DFT results

## LaYNb2O8 (space group No. 5)
MACE-MPA-0 (machine-learned potential) results
Hill shear modulus: 47.63 GPa
Young's modulus E in the Hill approximation: 126.2 GPa

## LaScBr4Cl2 (space group No. 6)
GGA-PBEsol results
Hill shear modulus: 8.60 GPa
Young's modulus E in the Hill approximation: 21.17 GPa
maximum zone-centre vibrational frequency of the computational cell: 251.8 cm-1
Poisson's ratio (Voigt–Reuss–Hill average): 0.231
polycrystalline P-wave velocity: 2.449 km s⁻¹
transverse acoustic velocity vT in polycrystalline form: 1.448 km s⁻¹